At the DFT-HSE06 level, the Mn_Ga-Sn_Ga associate in gallium nitride (GaN) (charge 0, spin 5/2, about C1 symmetry, nucleus: Mn with 4 N at 2.05 to 2.09 Å, part of the defect and with the most spin) (remark: transition-metal guests' couplings missed their lab check; the orbital term is left out, and may be large) shows an isotropic ⁵⁵Mn HFC a_iso of -106 MHz and an A_aniso(⁵⁵Mn) (A∥ = A_iso + 2A_aniso) of -0.66 MHz.